DFT results

a K2TlCl3(001) slab [#71] (t_film = 13.3 Å) was studied in r2SCAN+D3(BJ)-ATM, where its computed band gap equals 4.2 eV. K2CdGeSeS3 [#8] was studied in DFT (LDA), where its computed band gap equals 2.2 eV. Within HISS, the (11-20) surface of HfZrC [P3m1] (6.5 Å film) is found to have a computed band gap of 0.0 eV. a CoNi2(010) slab [#15] (t_film = 11.0 Å) was studied in DFT-HSE06, where its computed band gap equals 0.0 eV.